formula, symmetry, case, method, volume [Å³ per atom]
SnGe2N4, #74, +2% biaxial strain parallel to (001), PET-OMAD-S (machine-learned potential), 11.3
GaAuTe2, #166, pressure: 1 GPa, GGA-PBE, 24.6
MgMnOSe, Pm, +1% biaxial strain in the (010) plane, GGA-PBE, 15.6
Al4As3Sb, Pmm2, -, PET-OMat-S (machine-learned potential), 25.1